Q: What does HISS give for a Ge dangling bond with two Ge and one Si back-bond near the SiO2/Si0.25Ge0.75(001) interface, the Si0.25Ge0.75 relaxed (0.5 Å from interface 2 on the Si0.25Ge0.75 side) (remark: one site in one model; shallow levels aren't counted)?
A: The stable charge with the Fermi level at the VBM of Si0.25Ge0.75 is 0.00 e and the stable charge with the Fermi level at the CBM of Si0.25Ge0.75 is -1 e.